Simulation summary

| Crystal | Space group | Theory | Calculated band gap [eV] |
|---|---|---|---|
| trigonal CaLaPd2Zn2 | No. 164 | r²SCAN | 0.00 |
| orthorhombic Cu2Mg8Pd | No. 71 | r²SCAN | 0.00 |